CeH8Pu2 in Immm by r2SCAN -> plasma frequency 1.10 eV, rms Fermi velocity 1.38 ×10⁵ m/s, resistivity times mean free path 60.0 ×10⁻¹⁶ Ω m², lowest plasma frequency 0.09 eV, highest plasma frequency 1.51 eV, resistivity times mean free path along best axis 35.2 ×10⁻¹⁶ Ω m²
Mg3Zr2In3 in Pmmm by r2SCAN -> nearest neighbours (Zr–In) 3.07 Å, nearest neighbours (Mg–Mg) 3.08 Å, nearest neighbours (Mg–In) 3.09 Å
NiSn2Y6 in P-62m by r2SCAN -> resistivity times mean free path along worst axis 80.1 ×10⁻¹⁶ Ω m², spin polarisation of current 14 %
Cu3PdSn4Sr2 in P-4m2 by r2SCAN -> mean Bader charge (Sr) 1.40 e, mean Bader charge (Pd) -0.83 e, mean Bader charge (Cu) -0.41 e, mean Bader charge (Sn) -0.19 e
Cr2SiV in P4_2/mmc by r2SCAN -> unscreened plasma energy of free electrons 3.97 eV, least unscreened plasma energy over polarisations 3.59 eV, lowest plasmon 21.44 eV, sunlight absorbed by an opaque piece 36 %, daylight through a 10 nm film 11 %, width of hyperbolic range 0.00 eV
LaMnO6Sb in P312 by r²SCAN+U shifted to the HSE06 gap -> refractive index at long wavelengths 2.05, electronic permittivity 4.20, refractive index at 589 nm 2.11, birefringence at long wavelengths 0.068, birefringence at 589 nm 0.080, Abbe number 24
YZnF6 in Fm-3m by r2SCAN -> nearest neighbours (Zn–F) 1.92 Å, nearest neighbours (Y–F) 2.16 Å
LaNiPdSbSn in P4/nmm, 121Sb Mössbauer resonance by r2SCAN -> isomer shift against InSb (Sb) 2.17 mm/s, quadrupole coupling (Sb) -1.98 mm/s, field gradient Vzz (Sb) 4.53 ×10²¹ V/m², field gradient's asymmetry (Sb) 0.00